With DFT (r2SCAN), we obtain for tetragonal Y$_{2}$PtGa$_{8}$ in P4/mmm a reflectance trough wavelength of 610 nm and a reflectance at the local minimum of the reflection spectrum of 61 %.